Simulation summary

Task: estimate the r2SCAN+U result for FeY3O6 (space group #36) (evaluated at temperature T = 300 K).
Answer: median mean free path of heat carriers 50 nm, median vg (heat carriers) 3.3 km/s and median relaxation time τ of the heat carriers 11 ps

Task: estimate the r²SCAN result for CrCoS3 (space group #11) (evaluated at temperature T = 300 K).
Answer: median mean free path of heat carriers 50 nm, median vg (heat carriers) 3.1 km/s and median relaxation time τ of the heat carriers 14 ps

Task: estimate the r2SCAN+rVV10 result for alpha-titanium nitride iodide (evaluated at temperature T = 600 K).
Answer: median mean free path of heat carriers 10 nm, median vg (heat carriers) 2.8 km/s and median relaxation time τ of the heat carriers 4.5 ps

Task: estimate the r2SCAN+U result for rutile nickel(II) fluoride (space group #136) (evaluated at temperature T = 600 K).
Answer: median mean free path of heat carriers 9.7 nm, median vg (heat carriers) 3.0 km/s and median relaxation time τ of the heat carriers 2.9 ps

Q: What does r²SCAN give for barium aluminum tantalate (Ba2AlTaO6) (space group #166) (evaluated at temperature T = 300 K)?
A: The median mean free path of heat carriers is 41 nm, the median vg (heat carriers) is 2.7 km/s and the median relaxation time τ of the heat carriers is 14 ps.

Task: estimate the r²SCAN result for Cu2Ca4BaN4 (space group #130) (evaluated at temperature T = 600 K).
Answer: median mean free path of heat carriers 12 nm, median vg (heat carriers) 2.4 km/s and median relaxation time τ of the heat carriers 5.3 ps

Q: What does r²SCAN give for LaCN2F (space group #63) (evaluated at temperature T = 300 K)?
A: The median mean free path of heat carriers is 13 nm, the median vg (heat carriers) is 2.8 km/s and the median relaxation time τ of the heat carriers is 4.4 ps.

Q: What does r2SCAN+rVV10 give for MgPSeS2 (space group #12) (evaluated at temperature T = 600 K)?
A: The median mean free path of heat carriers is 30 nm, the median vg (heat carriers) is 3.1 km/s and the median relaxation time τ of the heat carriers is 8.9 ps.